{"compound": "AgIn2Br7", "space_group": "#166", "method": "GGA-PBEsol", "density of states within about 0.2 eV of the Fermi energy [states/eV per atom]": 0.421}
{"compound": "MoCo5", "space_group": "#65", "method": "r2SCAN meta-GGA", "ρ_calc [g/cm^3]": 9.525, "average nearest-neighbor distance [Å]": 2.466, "lattice parameter a [Å]": 3.521, "b [Å]": 10.94, "lattice parameter c [Å]": 3.536, "⟨d⟩ from the Mo site to its 12 NNs [Å]": 2.551}